DFT results

With vdW-DF-cx, we obtain for TaNbPd2 (P4/mmm) (remark: doubtful: it includes the strain energy of another functional's geometry) a ΔH_mix relative to NbPd (P4/mmm) and TaPd (P4/mmm) of -3.652 meV/atom.